## zirconium nitride Zr3N [P-31m, No. 162], (10-10) surface plane
DFT-r2SCAN results
surface energy σ: 1.88 J/m2

## magnesium molybdenum nitride Mg3MoN4 [P-6m2, No. 187], (11-23) surface plane
DFT-r2SCAN results
surface energy σ: 1.76 J/m2

## FePO4 [Cmcm], (112) surface
r²SCAN+U results
surface energy σ: 0.58 J/m2

## CeHSe(103) slab [I41md, No. 109]
DFT-r2SCAN results
remark: may be polar
surface energy σ: 1.05 J/m2

## Ti2MnCo [Fm-3m], (211) surface
DFT-r2SCAN results
surface energy σ: 2.56 J/m2

## Mg3V7Si5O20(10-1) slab [C2/m, No. 12]
r²SCAN+U results
surface energy σ: 2.12 J/m2

## Hg2SiOF6 [Fd-3m], (211) surface
DFT-r2SCAN results
surface energy σ: 0.46 J/m2

## cadmium indium selenide Cd3In4Se9 [C2, No. 5], (100) surface plane
r²SCAN+rVV10 results
surface energy σ: 0.59 J/m2

## Ni-Pd-Zn compound NiPd2Zn [Fm-3m, No. 225], (101) surface plane
DFT-r2SCAN results
surface energy σ: 1.77 J/m2

## vanadium manganese hydride VMn4H5 [I4/m, No. 87], (001) surface plane
DFT-r2SCAN results
surface energy σ: 1.29 J/m2

## vanadium copper gallium nitride V12Cu3Ga5N4 [R3, No. 146], (10-10) surface plane
DFT-r2SCAN results
surface energy σ: 2.53 J/m2

## Ge5Si3O16(102) slab [C2, No. 5]
DFT-r2SCAN results
surface energy σ: 1.45 J/m2